{"formula": "In3GaTeSe2S", "sg": "P2/m", "xc": "GW (G₀W₀@r2SCAN)", "calculated bandgap [eV]": 1.38}
{"formula": "CrAsTe", "sg": "P213", "case": "(001) surface, 6.3 Å film", "xc": "hybrid DFT (HSE06)", "remark": "doubtful: the k-points may have missed a band edge, or a crossing of bands", "electron affinity χ [eV]": 4.44}